First-principles data

Si₂₈B₆P₄O₇₅ model of BPSG with three B and two P for every 14 Si, one HF molecule
functional: transition-state theory on rev-vdW-DF2 on r²SCAN+rVV10 geometries
remark: not checked against measurements; the glass is a bond-switching model; may hold only below about 10^1 Pa; for the intact gas, which may also react with the glass; uncertain by an order of magnitude or more; a real film may be far more permeable
log10 of the permeability in mol/(m s Pa) (dilute gas, 25 °C, median over 5 cells): -15.4

fluorinated silica glass (SiOF) at 7 at.% F (simulated as Si₃₆F₈O₆₈), one HCl molecule
functional: transition-state theory on r²SCAN on r²SCAN+rVV10 geometries
remark: not checked against measurements; the glass is a bond-switching model; may hold only below about 10^5 Pa; uncertain by an order of magnitude or more; a real film may be far more permeable
log10 of the permeability in mol/(m s Pa) (dilute gas, 25 °C, median over 5 cells): -30.8

OSG network (SiCOH) of composition Si₃₀C₁₀O₅₅H₃₀ with a third as many CH3 groups as silicon atoms, one H2O molecule
functional: transition-state theory on r²SCAN+rVV10
remark: not checked against measurements; the glass is a bond-switching model; uncertain by an order of magnitude or more; a real film may be far more permeable; in some cells one of the path's saddles is unconfirmed, so the barrier may be too low, or a lower path may be missing
log10 of the permeability in mol/(m s Pa) (dilute gas, 200 °C, median over 5 cells): -15.3
log10 of the permeability in mol/(m s Pa) (dilute gas, 400 °C, median over 5 cells): -15.1

hydrogenated amorphous silicon nitride (SiN:H) with 20% H (modelled as Si44N62H26), one HF molecule, at one cell's bottleneck, in a ring of 8 Si and 8 N atoms, centred 1.42 Å from the nearest atom of the undisturbed glass, closest contact H to N 1.31 Å
functional: transition-state theory on r²SCAN+rVV10
remark: not checked against measurements; the glass is a bond-switching model; for the intact gas, which may also react with the glass; one of the path's saddles is unconfirmed, so the barrier may be too low; uncertain by an order of magnitude or more; a real film may be far more permeable
log10 of the permeability in mol/(m s Pa) (that cell's, dilute gas, 200 °C): -17.6
log10 of the permeability in mol/(m s Pa) (that cell's, dilute gas, 400 °C): -17.0

hydrogenated amorphous silicon carbon nitride (SiCN:H) with 39 at.% H (model composition Si₃₆N₂₂C₂₈H₅₄), one Xe atom, at the migration bottleneck of one glass model, centred 2.03 Å from the nearest atom before gas insertion, tightest contact 2.32 Å from guest Xe to host H
functional: transition-state theory on r²SCAN+rVV10
remark: not checked against measurements; the glass is a bond-switching model; uncertain by an order of magnitude or more; a real film may be far more permeable
log10 of the permeability in mol/(m s Pa) (that cell's, dilute gas, 25 °C): -40.6
log10 of the permeability in mol/(m s Pa) (that cell's, dilute gas, 200 °C): -30.9
log10 of the permeability in mol/(m s Pa) (that cell's, dilute gas, 400 °C): -26.0

porous organosilicate glass (SiCOH) with two methyl groups to three Si (modelled as Si27C18O45H54), one CO2 molecule, at one cell's bottleneck, centred 2.39 Å from the nearest atom of the undisturbed glass, closest contact O to H 2.54 Å
functional: transition-state theory on r²SCAN+rVV10
remark: not checked against measurements; the glass is a bond-switching model; may hold only below about 10^5 Pa; the gas only turns or shifts at the saddle; a lower path may be missing; the top is approximate, as no saddle converged; uncertain by an order of magnitude or more; a real film may be far more permeable
log10 of the permeability in mol/(m s Pa) (that cell's, dilute gas, 25 °C): -11.5

amorphous phase of SiO₂, one CO2 molecule
functional: transition-state theory on r²SCAN on r²SCAN+rVV10 geometries
remark: not checked against measurements; a learned potential made the glass; may hold only below about 10^4 Pa; uncertain by an order of magnitude or more; a real film may be far more permeable
log10 of the permeability in mol/(m s Pa) (dilute gas, 25 °C, median over 5 cells): -32.6

Si₃₂C₁₆O₄₈H₃₂ model of organosilicate glass (SiCOH) in which one bridge in four is CH₂, one Xe atom, at the bottleneck of one simulation cell, in a ring of 12 Si, 3 C and 9 O atoms, centered 1.57 Å from the nearest atom of the unperturbed glass, shortest contact Xe–H 2.62 Å
functional: transition-state theory on r²SCAN+rVV10
remark: not checked against measurements; the glass is a bond-switching model; may hold only below about 10^4 Pa; uncertain by an order of magnitude or more; a real film may be far more permeable
log10 of the permeability in mol/(m s Pa) (that cell's, dilute gas, 25 °C): -29.0

organosilicate glass (SiCOH) with one methyl group to each Si (modelled as Si22C22O33H66), one He atom
functional: transition-state theory on r²SCAN on r²SCAN+rVV10 geometries
remark: not checked against measurements; the glass is a bond-switching model; uncertain by an order of magnitude or more; a real film may be far more permeable; in some cells the top is approximate, as no saddle converged
log10 of the permeability in mol/(m s Pa) (dilute gas, 25 °C, median over 5 cells): -17.2
log10 of the permeability in mol/(m s Pa) (dilute gas, 200 °C, median over 5 cells): -15.6
log10 of the permeability in mol/(m s Pa) (dilute gas, 400 °C, median over 5 cells): -14.8

amorphous SiOCN with 11% H (modelled as Si40O40N18C10H14), one NH3 molecule
functional: transition-state theory on rev-vdW-DF2 on r²SCAN+rVV10 geometries
remark: not checked against measurements; the glass is a bond-switching model; may hold only below about 10^1 Pa; uncertain by an order of magnitude or more; a real film may be far more permeable
log10 of the permeability in mol/(m s Pa) (dilute gas, 25 °C, median over 5 cells): -26.3

hydrogenated amorphous Si network (H₁₂Si₁₀₈) in which 10% of the atoms are H, one NH3 molecule, at the migration bottleneck of one glass model, centred 1.01 Å from the nearest atom before gas insertion, tightest contact 1.89 Å from guest N to host Si
functional: transition-state theory on r²SCAN+rVV10
remark: not checked against measurements; a learned potential made the glass; bonds of the glass change; for the intact gas, which may also react with the glass; the gas only turns or shifts at the saddle; the barrier is only a lower bound for its path; a lower path may be missing; the top is approximate, as no saddle converged; uncertain by an order of magnitude or more; a real film may be far more permeable
log10 of the permeability in mol/(m s Pa) (that cell's, dilute gas, 200 °C): -60.8
log10 of the permeability in mol/(m s Pa) (that cell's, dilute gas, 400 °C): -47.4

amorphous HfSiO4, one H2 molecule
functional: transition-state theory on r²SCAN on r²SCAN+rVV10 geometries
remark: not checked against measurements; a learned potential made the glass; uncertain by an order of magnitude or more; a real film may be far more permeable; in some cells the top is approximate, as no saddle converged
log10 of the permeability in mol/(m s Pa) (dilute gas, 25 °C, median over 5 cells): -26.4
log10 of the permeability in mol/(m s Pa) (dilute gas, 200 °C, median over 5 cells): -21.6
log10 of the permeability in mol/(m s Pa) (dilute gas, 400 °C, median over 5 cells): -19.1
log10 of the permeability in mol/(m s Pa) (dilute gas, 900 °C, median over 5 cells): -16.6